Within optB88-vdW//r²SCAN+rVV10, the reaction Hf(MeCp)2Me(OMe) → C14H19HfO* + H* (by C-H scission; Hf(MeCp)2Me(OMe) = methoxo(methyl)bis(methylcyclopentadienyl)hafnium) at a full inhibitor layer of trimethoxy(propyl)silane (bound by Si(nPr)(OMe)3 → SiC6H15O3* + ½ H2; 1.9 per nm²), less one molecule per cell, on bare (0001) face of ruthenium (surface cell area 1.57 nm²) (remark: not checked against measurements; other bonds change too) is found to have a reaction energy from the separated reactants to the adsorbed products of -1.56 eV.